Simulation summary

La<sub>4</sub>HF<sub>3</sub>Cl<sub>8</sub> [Imm2], under an applied pressure of 1 GPa by MACE-MPA-0+D3(BJ) (machine-learned potential) -> V/N 22.8 Å^3/atom
zinc-blende GaSb [F-43m] by SCAN -> V/N 28.4 Å^3/atom
W2Re3S6Se4 [Cm], at 4 GPa by r²SCAN+D3(BJ) -> cell parameter a 15.22 Å, lattice parameter b 3.137 Å, c-axis lattice parameter 11.12 Å, crystallographic density D<sub>x</sub> 8.998 g/cm³, mean nearest-neighbour (NN) spacing 2.402 Å, shortest center-to-vertex distance in the Se coordination polyhedron 2.447 Å
Ba6Zn2HgIn3 [Immm] by r²SCAN -> V/N 37.0 Å^3/atom
MgCdZn<sub>4</sub>S<sub>2</sub>Se<sub>4</sub> [P1] by HSE -> calculated direct gap E<sub>g</sub>,dir 2.563 eV
Cu<sub>3</sub>Sc<sub>3</sub>SiSe<sub>8</sub> [P-4] by DFT-LDA (remark: doubtful: it includes the strain energy of another functional's geometry) -> ΔH<sub>f</sub> -0.79 eV/atom
Ag<sub>4</sub>SnSiS<sub>2</sub>Te<sub>4</sub> [Cm], under uniaxial strain of +1.2% in the [010] direction by r²SCAN -> V/N 28.5 Å^3/atom
AuAg [Pm-3m] by RPA@r²SCAN -> energy difference ΔE with respect to the I41/amd phase 49.57 meV atom⁻¹